{"formula": "H2Hf", "sg": "Fm-3m", "case": "in the TiH2 lattice", "xc": "PET-OMat-S (machine-learned potential)", "minimum optical phonon frequency ω_min at the Γ point (imaginary modes negative) [cm-1]": 1365}
{"formula": "Fe4LuO8Sc", "sg": "C2/m", "xc": "PET-OMat-S (machine-learned potential)", "remark": "not the ground state", "bulk modulus K [GPa]": 142}
{"formula": "Ca2O6SnZr", "sg": "P4/mmm", "xc": "PBE0@PBE", "theoretical band gap [eV]": 4.86}
{"formula": "Cl5Re2S4", "sg": "P1", "xc": "LDA", "maximum local spin moment [μ_B]": 0.659}
{"formula": "AlBi2FeO6", "sg": "C2/m", "xc": "PBEsol", "average DOS within approximately ±0.2 eV of the Fermi level [states/eV per atom]": 0.288, "spin polarization around the Fermi energy [%]": -60.00, "maximum local spin moment [μ_B]": 2.092}
{"formula": "CdSb2SnS6", "case": "sheet", "xc": "PBEsol", "theoretical lowest direct band-gap energy E_dir [eV]": 1.189}
{"formula": "Co3Er2Ge5", "sg": "C2/c", "xc": "PBE", "heat of formation [eV per atom]": -0.57}
{"formula": "BaO6PbSn2", "sg": "Amm2", "case": "(001) plane strained biaxially by +2%", "xc": "PBE", "cell volume per atom [Å³/atom]": 14.9}